CLaMo2Si2 (P4/mmm), uniaxial [110] strain of +0.8% by r²SCAN => N(E) within ~0.2 eV of EF 0.441 states/eV per atom, strain energy Es 0.827 meV/atom, σ (uniaxial, tension positive) 2.039 GPa
CdPbS4Sr2 (P2/m) by GLLB-SC => computed electronic band gap 2.6 eV
MgCN2 (R-3m), +2% biaxial strain in the (0001) plane, other dimensions held by r²SCAN => static εr 9
Ta2V4W3 (P-3m1) by r²SCAN => N(E) within ~0.2 eV of EF 1.086 states/eV per atom
Cd2Mg2SSe3 (P3m1) by PBEsol => cell volume per atom 26 A^3/atom
BN2Na2Rb (I4/mmm) by HSE06 => heat of formation -0.5 eV atom⁻¹
Br6K2Th (P-31m) by HSE06+D3(BJ) => computed electronic band gap 5.5 eV
rock-salt barium oxide by PET-OMAD-S (machine-learned potential) => cell volume per atom 21 A^3/atom
AgF2H (P63/mmc) by PET-MAD-S 1.6 (machine-learned potential) => lowest optical phonon frequency at Γ (imaginary shown as negative) 16.00 cm⁻¹
Si4GeSn3 (R3m), +2% biaxial strain in the (0001) plane by r²SCAN => cell volume per atom 26 A^3/atom
CaCl4Na2 (Cmmm) by LDA => heat of formation -2.5 eV atom⁻¹
calcium peroxide (CaO2) (Cmcm) by HSE06 => computed lowest direct band-gap energy E_dir 4.963 eV
MoNb (Fd-3m) by PBEsol (remark: without LO-TO splitting) => maximum zone-center phonon frequency (no LO-TO splitting) 259 cm⁻¹
Bi2GaIn5P4 (P3m1) by PET-MAD-S 1.6 (machine-learned potential) => shear modulus (VRH average) 23.06 GPa, Young's modulus E in the Hill approximation 60.37 GPa, elastic tensor component C11 82.27 GPa, elastic tensor component C12 35.93 GPa, elastic tensor component C13 34.33 GPa, elastic tensor component C33 102.7 GPa
Al5As3PSb (R3m) by PBEsol (remark: doubtful) => static εr 12
MgBe2Zn2Se5 (R3m) by PBEsol => directional harmonic mean hole mass ⟨1/mh*⟩⁻¹ 0.360 m_e, shear modulus (VRH average) 27.60 GPa, Young's modulus E in the Hill approximation 72.48 GPa, elastic tensor component C11 106.0 GPa, elastic tensor component C12 41.90 GPa